Simulation summary

At the r2SCAN level, Ni-doped Cu at 600 K shows a Gibbs free energy of grain boundary segregation of -0.041 eV, a strongest segregation energy of -0.027 eV and a solute-induced volume change ΔV per solute atom of -1.34 Å³.
According to r2SCAN, Y-doped Cu at 600 K has a Gibbs free energy of grain boundary segregation of -1.43 eV, a strongest segregation energy of -1.65 eV and a solute-induced volume change ΔV per solute atom of 16.6 Å³.
At the r2SCAN level, In-doped Ni at 850 K shows a Gibbs free energy of grain boundary segregation of -0.734 eV, a strongest segregation energy of -1.08 eV and a solute-induced volume change ΔV per solute atom of 8.68 Å³.
At the r2SCAN level, Ge-doped Al at 550 K shows a Gibbs free energy of grain boundary segregation of -0.369 eV, a strongest segregation energy of -0.427 eV and a solute-induced volume change ΔV per solute atom of 1.99 Å³.